Computed values

| compound | symmetry | case | method | remark | formation energy [eV per atom] | experiment |
|---|---|---|---|---|---|---|
| Ge1 Sb1 Ta1 | P4/nmm | - | r2SCAN | - | -0.20 | - |
| Mg1 Ni2 Sb1 | Fm$\bar{3}$m | - | PBEsol | - | -0.27 | - |
| Nb3PbC | Cmcm | - | r2SCAN | - | -0.28 | - |
| B2 Li1 Na1 P4 Rb4 | Cm | - | PBEsol | - | -0.37 | - |
| Pt2 Ta5 V1 | P$\bar{4}$m2 | spins ferromagnetic | LDA | doubtful: it includes the strain energy of another functional's geometry | -0.42 | - |
| BaBi2 | Cmcm | - | HSE06 | - | -0.72 | - |
| C1 Hf2 N3 Zr2 | P3m1 | - | PBEsol | - | -1.65 | - |
| NiAuPd3Al | P-6m2 | - | r2SCAN | - | -0.23 | - |
| AlPd2Cu | P4/mmm | - | PBEsol | - | -0.64 | - |
| Al4N3P | Cm | - | PET-OMat-S (machine-learned potential) | - | -0.98 | - |
| Cu1 F2 Na1 Pb2 S2 | P$\bar{4}$m2 | - | PBEsol | - | -1.15 | - |
| Hf1 Si3 Ti2 | C2/c | - | PBEsol | - | -0.85 | - |
| Cr6SnSi | P-3 | - | PBEsol | - | -0.08 | - |
| Br1 I2 K3 | Imm2 | - | HSE06 | doubtful: it includes the strain energy of another functional's geometry | -1.66 | - |
| Cd4SSe3 | P3m1 | - | LDA | doubtful: it includes the strain energy of another functional's geometry | -0.56 | - |
| Al2 La1 Mg1 Ni2 | P$\bar{3}$m1 | - | PBEsol | - | -0.39 | - |
| Al1 Ru5 Ta4 | P4/mmm | - | r2SCAN | - | -0.50 | - |
| Ag1 Au3 Bi4 O8 | R$\bar{3}$m | - | r2SCAN+D3(BJ) | doubtful: it includes the strain energy of another functional's geometry | -0.80 | - |
| Ba4 Hf3 O12 Ru1 | P4/mmm | - | r2SCAN | - | -3.32 | - |
| Ge1 Se1 | F$\bar{4}$3m | - | HSE06 | doubtful: it includes the strain energy of another functional's geometry | 0.13 | Ge1 Se1 (Pnma): formation enthalpy = -50.3 kJ/mol, or -0.261 eV/atom (298.15 K, fluorine combustion calorimetry) |
| Zr4TaC4 | I4/m | - | PBEsol | - | -0.82 | - |
| Cl3 Cs1 I1 In2 Tl1 | P1 | P1 order with 45% unlike pairs | LAK | doubtful: it includes the strain energy of another functional's geometry | -1.40 | - |
| Ag1 Rh7 | R$\bar{3}$m | - | SevenNet-l3i5 (machine-learned potential) | - | 0.04 | - |
| B1 Sb2 Sc4 | I4/mmm | - | PET-OMAD-S (machine-learned potential) | - | -0.81 | - |